second intermediate in the aqueous cleavage of the Si-C bond of SiF3-CH3 (a cluster model of a low-k organosilicate) by F⁻, 6 further explicit waters, etchant at 1 mol/L, associative path; at this point: adduct by ωB97M-V/SMD//B3LYP-D4 -> Si-C Wiberg bond order (bond to the leaving group) 0.72, intrinsic atomic orbital charge on the central Si 1.88 e, intrinsic atomic orbital charge on the leaving C -0.92 e, Si-O Wiberg bond order (new bond) 0.38
second transition state in the aqueous cleavage of the Si-C bond of Si(OH)3-CH2Si(OH)3 (a cluster model of SiC or SiCO) by HF2⁻, 3 further explicit waters, etchant at 1 mol/L, associative path; at this point: Si-C breaks and H transfer by ωB97M-V/SMD//B3LYP-D4 -> Si-C Wiberg bond order (bond to the leaving group) 0.15, intrinsic atomic orbital charge on the central Si 1.94 e, intrinsic atomic orbital charge on the leaving C -1.29 e
second TS of Si-C bond breaking in the low-k organosilicate model cluster Si(OSiH$_3$)$_2$(OH)-CH$_3$ by NH$_2$O⁻ in aqueous solution, 3 further explicit waters, etchant at 1 mol/L, associative path; at this point: Si-C breaks and H transfer by ωB97M-V/SMD//B3LYP-D4 -> Si-C Wiberg bond order (bond to the leaving group) 0.34, intrinsic atomic orbital charge on the central Si 1.75 e, intrinsic atomic orbital charge on the leaving C -0.92 e
transition state 1 of OH⁻ cleaving the Si-C bond between Si(OH)$_3$ and CH$_3$ in an organosilicate low-k dielectric cluster model, in water, 4 further explicit waters, etchant at 1 mol/L, associative path; at this point: Si-O forms by ωB97M-V/SMD//B3LYP-D4 -> Si-C Wiberg bond order (bond to the leaving group) 0.79, intrinsic atomic orbital charge on the central Si 1.79 e, intrinsic atomic orbital charge on the leaving C -0.92 e, Si-O Wiberg bond order (forming bond) 0.23
the second transition state in the aqueous cleavage of the Si-C bond of Si(OH)2F-CH3 (a cluster model of a low-k organosilicate) by NH2O⁻, 3 further explicit waters, etchant at 1 mol/L, associative path; at this point: Si-O forms and H transfer by ωB97M-V/SMD//B3LYP-D4 -> Si-C Wiberg bond order (bond to the leaving group) 0.71, intrinsic atomic orbital charge on the central Si 1.75 e, intrinsic atomic orbital charge on the leaving C -0.92 e, Si-O Wiberg bond order (forming bond) 0.31
the second intermediate in the aqueous cleavage of the Si-C bond of SiF3-CH2Cl (a cluster model of a low-k film, as made or after a plasma) by water, 3 further explicit waters, in pure water, associative path; at this point: adduct by ωB97M-V/SMD//B3LYP-D4 -> Si-C Wiberg bond order (bond to the leaving group) 0.71, intrinsic atomic orbital charge on the central Si 1.92 e, intrinsic atomic orbital charge on the leaving C -0.70 e, Si-O Wiberg bond order (new bond) 0.67
intermediate in the aqueous oxidation of the Si-C bond of Si(OSiH3)2(OH)-CH3 (a cluster model of a low-k organosilicate) by H2SO5, 3 further explicit waters, etchant at 1 mol/L, its parts already together, multistep oxidation; at this point: adduct by ωB97M-V/SMD//B3LYP-D4 -> Si-C Wiberg bond order (bond to the leaving group) 0.82, intrinsic atomic orbital charge on the central Si 1.77 e, intrinsic atomic orbital charge on the leaving C -0.91 e
second transition state in the aqueous cleavage of the Si-C bond of SiF3-CH2F (a cluster model of a low-k film, as made or after a plasma) by HF2⁻, 3 further explicit waters, etchant at 1 mol/L, associative path; at this point: Si-F forms and H transfer by ωB97M-V/SMD//B3LYP-D4 -> Si-C Wiberg bond order (bond to the leaving group) 0.70, intrinsic atomic orbital charge on the central Si 1.92 e, intrinsic atomic orbital charge on the leaving C -0.39 e, Si-F Wiberg bond order (forming bond) 0.16
first intermediate in the aqueous cleavage of the Si-C bond of Si(OH)3-CH3 (a cluster model of a low-k organosilicate) by acid hydrolysis with H3O⁺, 1 further explicit water, etchant at 1 mol/L, dissociative path; at this point: with the bond broken and nothing in its place by ωB97M-V/SMD//B3LYP-D4 -> Si-C Wiberg bond order (bond to the leaving group) 0.09, intrinsic atomic orbital charge on the central Si 2.00 e, intrinsic atomic orbital charge on the leaving C -0.64 e
second transition state in the aqueous cleavage of the Si-C bond of SiF3-C6H5 (a cluster model of a low-k film, as made or after a plasma) by OH⁻, 3 further explicit waters, etchant at 1 mol/L, associative path; at this point: Si-O forms by ωB97M-V/SMD//B3LYP-D4 -> Si-C Wiberg bond order (bond to the leaving group) 0.70, intrinsic atomic orbital charge on the central Si 1.89 e, intrinsic atomic orbital charge on the leaving C -0.41 e, Si-O Wiberg bond order (forming bond) 0.05
third transition state in the aqueous cleavage of the Si-C bond of SiF3-CH2NH2 (a cluster model of a low-k film, as made or after a plasma) by OH⁻, 3 further explicit waters, etchant at 1 mol/L, associative path; at this point: Si-C breaks and H transfer by ωB97M-V/SMD//B3LYP-D4 -> Si-C Wiberg bond order (bond to the leaving group) 0.18, intrinsic atomic orbital charge on the central Si 1.94 e, intrinsic atomic orbital charge on the leaving C -0.68 e
second transition state in the aqueous cleavage of the Si-C bond of Si(OH)3-CH2F (a cluster model of a low-k film, as made or after a plasma) by F⁻, 3 further explicit waters, etchant at 1 mol/L, associative path; at this point: Si-C breaks and H transfer by ωB97M-V/SMD//B3LYP-D4 -> Si-C Wiberg bond order (bond to the leaving group) 0.15, intrinsic atomic orbital charge on the central Si 1.95 e, intrinsic atomic orbital charge on the leaving C -0.52 e